Calculations on an In atom (bonded to 6 O at 2.08 to 2.36 Å) in amorphous mixed oxide of indium, gallium and zinc in the atomic proportions 3:1:2 (quenched, defect-free, sample ID 5) with r2SCAN meta-GGA (remark: such values missed their lab check, which had only other elements; a learned potential made the glass) yield a C_Q(¹¹⁵In) of -163 MHz and an asymmetry η$_Q$ of the quadrupole coupling tensor of 0.47.